Calculated properties

Compound, Space group, Functional, Remark, Result
β-In0.25Ga1.75O3/β-Al0.75Ga1.25O3 on β-Al0.25Ga1.75O3(010), -, a dielectric-dependent hybrid+SOC, this method failed a lab check: barrier for holes, valence band offset ΔEv (positive if lower in β-Al0.75Ga1.25O3) -0.0725 eV
Fm-3m Al(111) on F-43m ScNiSb(110), -, r2SCAN+rVV10, -, minimum interfacial distance 2.38 Å; interface dipole potential 0.241 eV
SnGe7Te8, R3m, DFT-HSE06, -, electron Fermi-surface complexity factor calculated with the HSE06 hybrid functional 1.7; HSE06 electron effective mass along the lightest direction 0.12 m₀; largest principal electron effective mass (HSE06) 0.42 m₀; smallest HSE06-calculated vertical energy difference between the electron band and the next band near the CB edge 0.02 eV; assured HSE06 conduction-band complexity factor 1.7; assured DOS mass md* for electrons from HSE06 0.32 m₀
La6In2C, Fm-3m, DFT-r2SCAN, -, B0 41 GPa
P63mc BeO(11-20) on P3221 SiO2(01-11), -, r2SCAN+rVV10 with HSE06 band edges, -, valence band offset ΔEv (positive if lower in SiO2) -0.440 eV; conduction band offset ΔEc (positive if lower in SiO2) 1.29 eV
Si3Ge(112) [diamond structure (110)] on a Bi2SiO5(110) substrate, -, r2SCAN+rVV10 with HSE06 band edges, -, valence band offset ΔEv (positive if lower in Bi2SiO5) 2.27 eV; conduction band offset ΔEc (positive if lower in Bi2SiO5) -0.640 eV
YAg(100) with a Ta2B(001) overlayer, -, r2SCAN+rVV10, -, work of separation W_sep 3.17 J/m2; minimum interfacial distance 2.39 Å; contact potential across the interface 2.16 eV
RbMnF3(100) with an Ag(100) overlayer, -, r2SCAN+rVV10, this method failed a lab check: work of separation, work of separation W_sep 0.771 J/m2